Simulation summary

optB88-vdW//rev-vdW-DF2 predicts that CO2 adsorbed on Ir(211) precovered with 5.5 O per nm² (1.09 nm² cell) (remark: the same calculation in rev-vdW-DF2 missed its lab check on clean surfaces) has a binding energy to the surface (negative if bound) of -0.33 eV.

optB88-vdW//rev-vdW-DF2 predicts that Co(acac)3 adsorbed on Si-terminated CoSi2(111) precovered with 4.0 CH3 per nm² (1.49 nm² cell, acac: acetylacetonate) (remark: the same calculation in rev-vdW-DF2 missed its lab check on clean surfaces) has a binding energy to the surface (negative if bound) of -1.07 eV.